First-principles data

Si: silicon with 1 N and 1 H added, and 3 Si removed, in charge state −2, structure ed9e70 | PBEsol | energy relative to the starting structure -0.57 eV
orthorhombic K<sub>2</sub>Zr<sub>11</sub>NbTe<sub>8</sub> (potassium zirconium niobium telluride) (space group Cmmm) | r2SCAN meta-GGA | ρ<sub>calc</sub> 5.77 g/cc | cohesive energy of the solid 4.90 eV atom⁻¹ | density of states at the Fermi level 0.45 per eV per atom